Calculated properties

compound	space group	theory	result
2H-VSe₂	-	DFT-HSE06	calculated band gap E_g 0.66 eV
MoGaGe	P3₂12, #153	DFT-r2SCAN	Fermi-level DOS projected onto Mo 4d orbitals (per eV per Mo atom) 1.49; Fermi-level DOS projected onto Ga 4s orbitals (per eV per Ga atom) 0.029; Fermi-level DOS projected onto Ga 4p orbitals (per eV per Ga atom) 0.15; Fermi-level DOS projected onto Ge 4s orbitals (per eV per Ge atom) 0.029; Fermi-level DOS projected onto Ge 4p orbitals (per eV per Ge atom) 0.12
KLiNp2Br8	P-1	r2SCAN+rVV10	m_e* at 2° from c 12 mₑ
Cs₃Ge₂S₄	C2/c, #15	DFT-HSE06	calculated band gap E_g 0.00 eV
TaV₃Ru₆	P2₁/m, #11	DFT-r2SCAN	electron occupation of the 5d subshell per tantalum atom 3.8; E_F-referenced center of mass of the occupied Ta 5d partial DOS -2.99 eV; electron occupation of the 3d subshell per vanadium atom 3.8; E_F-referenced center of mass of the occupied V 3d partial DOS -2.88 eV; electron occupation of the 4d subshell per ruthenium atom 7.3; E_F-referenced center of mass of the occupied Ru 4d partial DOS -3.20 eV
Na₃Sc₂SbS₆	C2/m, #12	r2SCAN shifted to the HSE06 gap	threshold energy for direct absorption of 1 per micrometer 2.93 eV; calculated onset–gap separation (E_onset − E_gap) 0.37 eV; threshold energy for direct absorption of 10 per micrometer 3.03 eV; direct absorption coefficient at 589 nm 0.00 per μm; ideal solar cell efficiency for a 0.5 μm thick absorber with direct absorption only 4.6 %
NH4BF4	Pnma	r2SCAN+rVV10 shifted to the HSE06 gap	threshold energy for direct absorption of 1 per micrometer 10.95 eV; calculated onset–gap separation (E_onset − E_gap) 0.64 eV; threshold energy for direct absorption of 10 per micrometer 11.31 eV; direct absorption coefficient at 589 nm 0.00 per μm; ideal solar cell efficiency for a 0.5 μm thick absorber with direct absorption only 0.0 %
Ba₂NiCuAs₂	P-6m2, #187	DFT-r2SCAN	DOS at the Fermi level 0.42 per eV per atom